Calculated properties

At the ωB97M-V//ωB97X-D3(BJ) level, the gas-phase dissociation Co(vtms)(CO)2(NO)⁺ → Co(vtms)(CO)(NO) + CO⁺ (vtms: vinyltrimethylsilane) (remark: not checked against measurements; spin-contaminated) shows a D(0 K) of 8.18 eV.
According to LAK on r2SCAN geometries, a Zn atom (neighbours O at 2.01, 2.02 and 2.06 Å; H at 1.69 Å; nearest metal Zn at 2.88 Å; 1.69 Å from the defect) at an O vacancy holding one H (charge +1; as H on metal; the missing O was bonded to 1 Ga and 3 Zn; nearest metals Zn at 1.8 Å, Zn at 1.8 Å, Zn at 2.7 Å, Zn at 2.9 Å and Ga at 2.9 Å) in amorphous indium gallium zinc oxide with an atomic ratio of In:Ga:Zn = 1:3:6 (remark: such values missed their lab check; a learned potential made the glass; includes a lasting rearrangement of the glass) has a ⁶⁷Zn C_Q of 23.5 MHz and a η (EFG) of 0.34.
According to LAK on r2SCAN geometries, an H atom (neighbours Zn at 1.72 Å (which has 4 O), In at 1.93 Å (3 O); nearest O at 2.43 and 2.47 Å) at an O vacancy holding one H (charge 0; as H on metal; the missing O was bonded to 2 In, 1 Ga and 1 Zn; nearest metals In at 2.0 Å, Zn at 2.2 Å, Ga at 2.4 Å, In at 2.9 Å and Ga at 3.5 Å) in amorphous indium gallium zinc oxide with an atomic ratio of In:Ga:Zn = 2:3:1 (remark: a learned potential made the glass; it may ionize in a larger cell; this form is never the stable one in HSE06) has a s-orbital spin population in the atom's PAW sphere of 0.027 electrons.
According to RPBE, N diffusion in fcc Ir along the Σ3 (112) symmetric tilt grain boundary with tilt axis [1-10] (remark: the same calculation in r2SCAN missed its lab check) has an interstitial N migration energy along [1-10] of 0.58 eV and an interstitial N migration energy along [11-1] of 1.24 eV.
At the r2SCAN ΔSCF on r2SCAN+rVV10 geometries level, a surface Al atom (bonded to 4 O; 3.0 Å below the adsorbate-free surface's top heavy atom) beside reacted Mo(NtBu)2(NMe2)2 (turned into C12H31MoN4 (with H from the slab, on O)) on amorphous Al2O3 with 7.2 OH per nm² (coverage 0.45 per nm²) (remark: its lab check passed, but had no case like this; one small patch, and a learned potential made the glass; the surface is metastable, as it has a lower form; other products may be lower) shows a binding energy offset of the aluminum 2p3/2 photoemission peak from the substrate's own peak of 0.14 eV, an initial-state contribution to the Al 2p3/2 core-level shift relative to the substrate peak of 0.03 eV and a core-hole screening contribution to the Al 2p3/2 BE shift relative to the substrate signal of 0.11 eV.
At the DD-PBE0 on HSE06 geometries level, In on Hf's site next to S on O's site in monoclinic HfO2 (space group P21/c) (charge 0, spin 1/2, on the O site with 3 Hf at a mean 2.08 Å, about C1 symmetry, nucleus: Hf with 6 O at 2.04 to 2.22 Å and 1 S at 2.84 Å, 2.84 Å from the atom with the most spin) (remark: this charge is never the stable one; the isotropic part lacks core polarization) shows a ¹⁷⁷Hf Fermi contact hyperfine interaction of 9.49 MHz and a dipolar ¹⁷⁷Hf hyperfine coupling constant T (A∥ = a_iso + 2T) of 3.70 MHz.
At the r2SCAN meta-GGA level, m-phase Hf₀.₅Zr₀.₅O₂ with P21/c symmetry (epitaxial constraint: polar phase (011), biaxial strain -3%, orientation of lowest energy for this phase, 1 SQS, Hf₁₆Zr₁₆O₆₄) (remark: not checked against measurements) shows an energy relative to the polar orthorhombic Pca2_1 film of -106.0 meV per formula unit.
According to r2SCAN-D4/SMD//B3LYP-D4, the aqueous cleavage of the Ti-O bond of TiF3-OSi(OH)3 (a cluster model of a silicate of Ti) by H2O2 (keeping its O-O bond) (3 further explicit waters, etchant at 1 mol/L, a path on which the metal first binds the new group) (remark: this method missed its lab check; in ωB97M-V/SMD it lies below a neighboring minimum, so is no barrier from that side; includes the metal's uptake of water; the metal may hold too few waters; forms with a further bridge, which can be much lower, were left out) has a Gibbs free energy of the second transition state (H transfer) relative to the separated reactants at 25 °C of -26.5 kJ/mol, a Gibbs free energy of TS3 (H transfer) relative to the separated reactants at 25 °C of -39.7 kJ/mol and a fourth transition-state free energy with respect to infinitely separated reactants (hydrogen transfer, 25 °C) of -42.1 kJ/mol.
According to HSE06 ΔSCF on r2SCAN geometries, an Al atom occupying a Si lattice site complexed with the C self-interstitial in 4H-SiC (space group No. 186) (4H polytype, charge +3, on the Si site with 4 C at 1.88 to 1.89 Å, atom: Si with 3 C at 1.81 to 1.86 Å, 2.7 Å from the defect) (remark: such values missed their lab check; the frozen core may make Si's shifts 10 to 20% too large) has a Si 2p BE shift referenced to the same crystallographic site in the pristine host of 2.14 eV and a Si 2p XPS chemical shift vs. the mean of all silicon sites in the defect-free crystal of 2.16 eV.
At the HSE06 on r2SCAN geometries level, a Zn atom (bonded to 4 O at 1.97 to 2.00 Å) in amorphous Ga-Zn-O with Ga:Zn = 1:2 (no defects, quench #6) (remark: such values missed their lab check; a learned potential made the glass) shows a ⁶⁷Zn C_Q of -14.1 MHz.
According to r2SCAN ΔSCF on r2SCAN+rVV10 geometries, a Ga atom (in CH4GaO; bonded to O and C, and to 2 O of the surface) of the adsorbed product of the step O-GaMe2* + H2O → O-GaMe(OH)* + CH4 (earlier: GaMe3 binds at O-H and loses Me as CH4) on hydroxylated wurtzite ZnO(0001), with 5.6 bridging OH per nm² (coverage 0.92 per nm²) (remark: not checked against measurements; the slab has an unscreened polarization field; the product may have lower forms) has a ΔBE(Ga 2p3/2) relative to Ga bonded to 3 C in GaMe3(g) of -2.88 eV, a ΔE_IS(Ga 2p3/2) relative to Ga bonded to 3 C in gaseous GaMe3 of -1.96 eV and a final-state part of the Ga 2p3/2 CLS vs. Ga bonded to 3 C in gas-phase trimethylgallium of -0.92 eV.
At the r2SCAN meta-GGA level, an O atom (bonded to 1 In and 3 Zn; 3.78 Å from the defect) at two interstitial H from a split H2 (charge 0; as one H on metal and a hydroxyl; the metals nearest to either H are Zn at 1.7 Å, In at 2.1 Å, Zn at 2.5 Å, Zn at 2.5 Å and In at 2.7 Å) in non-crystalline InGaZnO₄ formed by cooling at 270 kelvin per picosecond (remark: not checked against measurements; a learned potential made the glass; with the core hole its sign may differ) shows an initial-state contribution to the O 1s binding energy shift from the average over O atoms in the defect-free film of 0.19 eV and an initial-state ΔBE(O 1s) vs. the same atom without the defect of 0.26 eV.
At the ωB97M-V/SMD//B3LYP-D4 level, the bond-cleaving attack of F⁻ in water on the Hf–N bond of Hf(OH)₃-NHHf(OH)₃ (a model cluster for an oxidized Hf nitride surface) (3 additional explicit water molecules, 1 M etchant, pathway in which the metal first binds the incoming group) (remark: this method missed its lab check; includes the metal's uptake of water; the metal may hold too few waters; forms with a further bridge, which can be much lower, were left out) shows a ΔG‡(TS2) with respect to the separated reactants for Hf–N bond scission at 25 °C of -136.1 kJ/mol.
According to r2SCAN meta-GGA, a Ga atom (bonded to 4 O; 3.43 Å from the defect) at an O vacancy with one H 4.8 Å away (charge -1; as H on metal; the missing O was bonded to 1 In and 2 Zn; the metals nearest to the vacant site are In at 1.4 Å, Zn at 2.0 Å, Zn at 2.5 Å, Zn at 3.1 Å and Zn at 3.3 Å) in amorphous indium gallium zinc oxide with an atomic ratio of In:Ga:Zn = 1:1:2 (remark: not checked against measurements; a learned potential made the glass; metals trap two of the electrons, and in HSE06 such forms are almost never as stable as charge +1; without the cell's charged background, about 0.2 eV higher per unit of positive charge; with the core hole its sign may differ) has an initial-state contribution to the Ga 1s binding energy shift from the average over Ga atoms in the defect-free film of 0.35 eV and an initial-state ΔBE(Ga 1s) vs. the same atom without the defect of 0.02 eV.
According to LAK on r2SCAN geometries, an O atom (bonded to 3 Ga; 2.89 Å from the defect) at an O vacancy (charge 0; the missing O was bonded to 3 Ga; nearest metals Ga at 1.5 Å, Ga at 1.6 Å, Ga at 2.1 Å, Ga at 3.6 Å and Ga at 3.7 Å) in amorphous Ga-Zn-O with Ga:Zn = 5:1 (remark: such values missed their lab check; a learned potential made the glass) has a NQCC C_Q for ¹⁷O of 4.77 MHz.
At the HSE06 hybrid DFT level, interstitial In atom in the vicinity of the a-Al₂O₃/a-InGa₃Zn₂O₈ interface (2.8 Å into the amorphous InGa3Zn2O8 from interface 1, bonded to 6 O at charge +3, bonded to 1 Ga + 3 O at charge +1) (remark: one site in one model; one charge is only metastable; the glass itself may hold the carrier; includes a wider rearrangement of the stack; not converged with the cell's size; this method missed its lab check; includes rebonding) shows an ε_vert(+2→+3) − E_VBM(a-InGa₃Zn₂O₈) of 1.66 eV, a structural relaxation energy after vertical charging, q = +2 to q = +3 of 1.32 eV and a configuration-coordinate difference ΔQ between the +3 and +2 charge states of 14.4 amu^½ Å.
According to transition-state theory on r2SCAN+rVV10, the reaction Al-N + NH3 → Al-NH2 + H-N of one molecule with one Al-N bond in vitreous Al₃O₃N (at one 1.88 Å bond picked for a low transition state and for a low product, with the attacked Al bonded to 4 O and 1 N, and the leaving N to 4 Al at angles of 89°, 109° and 110° to the bond) (remark: not checked against measurements; a learned potential made the glass; other bonds change too; may be several orders of magnitude too high; the search is unsure in glasses with a metal; includes the molecule's move from another atom, where it may react more easily; the attacked bond doesn't fully break; no tunnelling or back reaction) has a lg k at 25 °C (rate constant k in s⁻¹, reactant molecule already beside the bond) of 0.5.
At the HSE06 on r2SCAN geometries level, a Zn atom (bonded to 4 O at 1.95 to 2.01 Å) in amorphous In-Zn-O with In:Zn = 1:3 (no defects, quench #7) (remark: such values missed their lab check; a learned potential made the glass; the sign means little, as η is near 1) shows a ⁶⁷Zn C_Q of -12.5 MHz.
According to r2SCAN+rVV10, a restructured amorphous SiO₂ surface bearing free OH groups following uptake of 2.8 HCl per nm² (lateral cell area of 1.45 nm²) (remark: a rebuilt layer, which a real surface needn't reach; one patch of a glass that a learned potential made) has an E_v of the slab's upper half relative to E_vac of -8.51 eV and a conduction band edge of the slab's upper half on the absolute (vacuum) scale of -2.12 eV.
At the DFT (PBEsol) level, interstitial O at the Al-terminated θ-CuAl₂(001)/Ta-terminated WC-type TaN(0001) coincidence interface (solute coverage 1 atom per 1.08 nm², 3:15 coincidence cell, 15° rotation, TaN strained 0.1% and -3.7%) (remark: not checked against measurements; an idealized interface, with no sites tried inside the TaN) shows a ΔE_seg for the preferred segregation site, vs an interstitial site in bulk CuAl₂ (<0 = bound) of -0.70 eV.
According to DFT (PBEsol), the band of the W-O stretch of O bonded to Hf and three W (mixed with the Hf-O stretch of O bonded to Hf and three W; Hf-O stretch of O bonded to Hf and two W; the highest in wavenumber of 3 such; one mode per cell) at the reacting site after the step HfCl4 → HfCl3* + Cl* on θ_O = 0.5 ML on W(110), threefold hollow sites, (2×1) (lateral cell size 1.1 nm²) (remark: such values missed their lab check in r2SCAN+rVV10; the product may have lower forms) has a harmonic frequency of 559 cm^-1.
According to PBEsol on HSE06 geometries, a substitutional Ga dopant complexed with an interstitial Mn atom in Si (charge 0, spin 2, about Cs symmetry, nucleus: Mn with 9 Si at 2.45 to 2.80 Å and 1 Ga at 2.49 Å, part of the defect and with the most spin) (remark: not checked against measurements) has a ⁵⁵Mn NQCC (eQV_zz/h) of -21.0 MHz.
At the HSE06 on r2SCAN+rVV10 geometries level, polar orthorhombic (Pca21) HfO₂ with Y on 6.25% of the cation sites and P on 6.25% of the cation sites (zero stress, single Hf₂₈Y₂P₂O₆₄ SQS, lowest-energy unconstrained switching path found, 32 f.u. reversed) (remark: not checked against measurements; the path passes a structure below both polar states) shows a polarisation switching barrier of 21.9 meV per formula unit.
According to r2SCAN meta-GGA, Al2Sc (space group Fd-3m) (remark: not checked against measurements) has a bulk ballistic conductance per unit area along [10-1] at 300 K of 0.544 ×10¹⁵ S/m².
At the RPBE//r2SCAN+rVV10 level, the removal of one surface atom as PdO(g) on O-adsorbed Pd(111) (θ = 22.9 O/nm², initially adsorbate-free surface) (lateral cell area of 0.79 nm²) (remark: not checked against measurements; a rebuilt layer, which a real surface needn't reach; an upper bound; its electronic state is in doubt; r2SCAN+rVV10's magnetism here may be an artefact) shows a ΔE_rem (minimum over sites found, any ligands supplied by the surface) of 3.55 eV.
According to r2SCAN molecular dynamics, the recoil ejection of GeCl from the surface of Cl/Ge(100) at a coverage of 3.1 nm⁻² (substrate initially bare with p(2×2) buckled dimers) (COM kick to GeCl along the outward normal, E_recoil = 6.1 eV, 3 Ge-Ge bonds to slab, group's Ge at depth 2.03 Å from topmost atom, A_cell = 1.28 nm², T = 0 K, one run) has an upward displacement of the GeCl after 185.32 fs of 3.52 Å and an upward displacement of the GeCl after 238.91 fs of 4.04 Å.
According to HSE06 hybrid DFT, a Ge atom occupying a Zr lattice site complexed with a Sr atom occupying a Zr lattice site in monoclinic ZrO₂ (lowest-energy structure taken separately for each charge) (remark: not checked against measurements) has a lowest principal elastic dipole moment at charge -2 and E_F = E_v (positive sign: defect expands the lattice) of 1.4 eV, a median eigenvalue of P_ij for q = -2 and E_F = E_v (positive = lattice expansion) of 7.6 eV and a largest principal value of the elastic dipole tensor in charge state -2 with the Fermi level at the VBM (positive for lattice expansion) of 23.0 eV.
At the transition-state theory on HSE06-D3(BJ)//r2SCAN+rVV10 level, the reaction O-H* + SiH3(NiPr2) → O-SiH3* + HNiPr2 (first ligand exchange) on hydroxylated hexagonal La₂O₃(0001) with a surface OH concentration of 10.0 × 10¹⁴ cm⁻² (1.20 nm² slab cell) (remark: r2SCAN+rVV10 missed its lab check on barriers; a higher saddle may lie on the way) shows a log k (base 10, s⁻¹) referenced to the adsorbed state, T = 100 °C of 10.4, a log k (base 10, s⁻¹) referenced to the adsorbed state, T = 200 °C of 10.9, a log k (base 10, s⁻¹) referenced to the adsorbed state, T = 300 °C of 11.2 and a log k (base 10, s⁻¹) referenced to the adsorbed state, T = 400 °C of 11.5.
At the RPBE//rev-vdW-DF2 level, the elementary step MoF₅* → MoF₄* + F* on CH₃-covered Mo(110) with 7.1 preadsorbed CH₃ per nm² (simulation cell of 1.12 nm² in the surface plane) (remark: the barrier may be too high, as the path starts above the reactants' lowest state) shows an E_a,app (from the gas-phase reactant) of 0.22 eV and an E_TS(covered) − E_TS(clean), both relative to the gas phase of 2.71 eV.
At the B3LYP-D4/C-PCM level, the first transition state in the aqueous cleavage of the Si-C bond of Si(OSiH3)(OH)2-CH3 (a cluster model of a low-k organosilicate) by HF with H3O⁺ (3 further explicit waters, etchant at 1 mol/L, its parts already together, associative path; at this point: Si-F forms and H transfer) shows a Si–C distance to the leaving group of 1.845 Å, an absolute value of the imaginary frequency of 206 cm^-1, an internuclear distance of the nascent Si–F bond of 2.262 Å and an angle of the bond being formed to the leaving-group bond of 85 °.
According to RPBE, Cr at the Ru(0001)/TiN(111) coincidence interface with N-terminated TiN (solute coverage 1 atom per 1.01 nm², 16:13 coincidence cell, 13.9° rotation, TiN strained 0.3% and 0.3%) (remark: the same calculation in r2SCAN missed its lab check; an idealized interface, with no sites tried inside the TiN) has a Rice-Wang change in cleavage work per impurity atom (negative when embrittling), impurity left on the TiN side of the cleaved interface of -0.19 eV.
According to PW6B95-D3(BJ)//ωB97X-D3(BJ), the gas-phase reaction MoOCl4 + Si(OH)(CH3)(OSiH3)2 → Mo(OSi(CH3)(OSiH3)2)(OH)Cl4 (second reactant: a molecular model of a silanol beside a methyl; surface modeled: a low-k organosilicate) (remark: not checked against measurements) has a ΔH of reaction at 298 K of 1.6 kJ/mol.